{"compound": "a-InGaZnO₄ model prepared by cooling at 3 K/ps", "system": "O atom (bonded to 3 In and 1 Ga; 2.75 Å from the defect) at an O vacancy (charge +2; the missing O was bonded to 3 Ga; nearest metals Ga at 1.7 Å, Ga at 2.1 Å, Ga at 2.7 Å, Ga at 2.7 Å and In at 3.3 Å)", "method": "HSE06 on r2SCAN geometries", "remark": "such values missed their lab check; a learned potential made the glass; includes a lasting rearrangement of the glass", "quadrupole coupling C_Q of ¹⁷O [MHz]": 3.00}
{"compound": "a-GaZnO (Ga:Zn = 5:1)", "system": "O atom (bonded to 2 Ga and 1 Zn; 2.84 Å from the defect) at an O vacancy (charge +2; the missing O was bonded to 3 Ga and 1 Zn; nearest metals Ga at 1.9 Å, Zn at 2.4 Å, Ga at 2.4 Å, Ga at 2.5 Å and Ga at 3.2 Å)", "method": "LAK on r2SCAN geometries", "remark": "such values missed their lab check; a learned potential made the glass", "quadrupole coupling C_Q of ¹⁷O [MHz]": 5.36}